Calculated properties

| Compound | Case | Method | Remark | Result |
|---|---|---|---|---|
| S on an Al site at the Σ7 (321)[$\bar{1}$11] symmetric tilt grain boundary of CsCl-structured NiAl | one solute atom per 0.92 nm² | RPBE | not checked against measurements | solute-induced change in the work of separation per solute atom in the Rice-Wang model, lowest-energy site on either fracture surface (negative = embrittling) -1.75 eV |
| AlN (wurtzite), In content 33.3% of cation sites | (0001) film at -1% biaxial strain, one quasi-random Al32In16N48 cell, single domain | DFT (PBEsol) | not checked against measurements | piezoelectric constant e$_{33}$ 1.14 C/m²; piezoelectric constant e$_{31}$ -0.67 C/m²; piezoelectric constant e$_{15}$ -0.46 C/m²; piezoelectric modulus e$_{31}$,f of a laterally clamped film -1.02 C/m² |
| reaction Ti(N(CH3)2)2* → Ti(CH3NCH2)(N(CH3)2)* + H* on Si-terminated C54-TiSi2(111) | - | RPBE//rev-vdW-DF2 | the barrier may be too low, as DFT didn't follow the whole path | activation energy from the adsorbed reactant 1.05 eV |
| 2H-WS2 (P63/mmc) with Ta on 3.12% of the W sites (5.7×10²⁰ cm⁻³) | bulk layered crystal, periodic array of neutral dopants, at the undoped r2SCAN+rVV10 lattice, no spin-orbit coupling | r2SCAN on r2SCAN+rVV10 geometries | the same calculation in HSE06 missed its lab check | theoretical doping-induced band gap change between the host-like band edges -0.036 eV |